First-principles data

Calculations on an orthorhombic YNiO3 perovskite(001) slab (5.1 Å film) with r2SCAN meta-GGA yield a mean nearest-neighbour (NN) spacing of 1.938 Å, a film thickness measured between the outermost atomic centers of 4.211 Å and a minimum interatomic distance of 1.841 Å.
Calculations on the neutral Sc vacancy (V_Sc) (site 1 of 4) in YSc4InN6 [P3m1, No. 156] (36-atom cell, from the pure elements) with DFT (PBEsol) yield a defect formation enthalpy ΔHf of 9.5 eV.
Calculations on a Pt atom occupying an Ag lattice site (Pt_Ag) in Ni3AgCu2Sn2 [P-4m2, No. 115] (1 in 4) with r2SCAN meta-GGA yield a substitution energy of -1.3 eV.
With DFT (PBEsol), we obtain for Ba2Ag3HgGa6 [P-6m2, No. 187] (remark: doubtful) a formation energy referenced to the P6/mmm phases of BaAg2Ga3 and BaHg2Ga3 of -2.295 meV per atom.
Calculations on a SrTeO4(100) slab [Pbcn, No. 60] (8.4 Å film) with r2SCAN meta-GGA yield an electron affinity of 4.7 eV.
Calculations on Sb substituting for Mg in Mg2TeO5 [C2/c] (1 in 12) with DFT-LDA yield a net spin magnetization integrated over the cell of 1 μ_B and a largest single-site spin moment (m_max) of 0.212 μ_B.
Calculations on O substituting for N in HfN [P63/mmc] (1 in 16) with r2SCAN+SOC yield a density of states within about 0.4 eV of the Fermi energy of 0.185 states/eV per atom.
With PET-OMat-S (machine-learned potential), we obtain for a Ru2CoCu(11-20) slab [P-6m2, No. 187] (7.8 Å film) a surface energy γ of 2.4 J m-2.
Calculations on a neutral Ra-on-Cd antisite in RaCdSbF [P4/nmm] (32-atom cell, from the pure elements) with PET-MAD-S 1.6 (machine-learned potential) yield a defect formation enthalpy ΔHf of 0.8 eV.
Calculations on a neutral Fe-on-Ga antisite (Fe_Ga) (site 2 of 3) in YFe6Ga6 [Immm, No. 71] (26-atom cell, from the pure elements) with SOGGA (remark: doubtful: it includes the strain energy of another functional's geometry) yield a defect formation enthalpy ΔHf of 1.2 eV.
With BLYP, we obtain for a CrTi2ZrN4(11-20) slab [R3m, No. 160] (4.6 Å film) a WF of 2.8 eV.
With r2SCAN meta-GGA, we obtain for a neutral Nb interstitial (Nb_i) in NiNbGe2 [P4/nmm, No. 129] (32-atom cell) (remark: doubtful) a net spin magnetization integrated over the cell of 1.754 μ_B.
With HSE06 hybrid DFT, we obtain for the (100) surface of Ta3Ge2 [P4/mbm] (3.4 Å film) a WF of 4.3 eV.
With DFT (PBEsol), we obtain for a Ca4LaSe5(110) slab [I4/mmm, No. 139] (8.9 Å film) a surface energy γ of 0.5 J m-2.
With MACE-MPA-0 (machine-learned potential), we obtain for the (100) surface of Sr4Sb2O [I4mm] (12.3 Å film) (remark: doubtful) a surface energy γ of 0.6 J m-2.
Calculations on a neutral Ga-on-Al antisite (Ga_Al) (next to 7 Al and 5 Ga) in Ga5Al7 [C2/m, No. 12] (36-atom cell) with DFT (PBEsol) yield a density of states within about 0.4 eV of the Fermi energy of 0.426 states/eV per atom.